Calculated properties

formula	symmetry	system	theory	atomic volume [Å³/atom]
Li2UF6	P321	-	r2SCAN+U	11.0
NaAlSiS4	I-4	-	r2SCAN meta-GGA	23.6
ordered Hf0.5Zr0.5O2	P2_1	-	r2SCAN meta-GGA	11.3
HgTe2O5	Pbcn	-	r2SCAN meta-GGA	17.5
ZrMoSi	Pnma	-	r2SCAN meta-GGA	16.9
Li4TiB4	P-3m1	-	r2SCAN meta-GGA	12.7
Ba4SbTe2F7	R3m	-	HSE06+D3	22.9
AgCuBr2	P-4m2	-	r2SCAN meta-GGA	26.2
CdSb2Br2	R-3m	spin polarization neglected	rev-vdW-DF2	32.5
RbN3	P4/mmm	-	r2SCAN+rVV10	19.0
K2Pd(OH)6	R-3	-	r2SCAN+rVV10	9.7
CuCdSb	F-43m	-	r2SCAN meta-GGA	20.9
Rb4Ga4SiBr12	R3	-	r2SCAN+rVV10	35.4
CaSi2H4I2	P3m1	-	rev-vdW-DF2	23.1
Hg2(OH)F3·H2O	Pm	-	r2SCAN+D4	12.2
thiospinel CuHf2S4	-	-	r2SCAN meta-GGA	19.6